Computed values

formula & space group & method & result \\
\hline
orthorhombic AgCuRuTa & No. 47 & r²SCAN & mean atomic volume 15 Å³ per atom \\
CsCl-type CoSc & - & PBEsol & largest single-site spin moment (m_max) 0.000 μB \\